{"formula": "HfS2 (P-3m1) with 1.04% As substitution for S (3.1×10²⁰ cm⁻³)", "case": "periodically doped bulk layered solid, neutral dopants, cell held at the pristine r2SCAN+rVV10 size and shape, no spin-orbit interaction", "xc": "r2SCAN on r2SCAN+rVV10 geometries", "remark": "not checked against measurements; the valence band edge is ill-defined", "theoretical mean energy of the second-lowest minority-spin As p level in the gap (above the valence band edge) [eV]": 0.64, "theoretical bottom of the second-lowest minority-spin As p level in the gap (above the valence band edge) [eV]": 0.61, "theoretical top of the second-lowest minority-spin As p level in the gap (above the valence band edge) [eV]": 0.67, "filling of the second-lowest minority-spin As p level in the gap [%]": 0.0, "share on As of the second-lowest minority-spin As p level in the gap [%]": 33}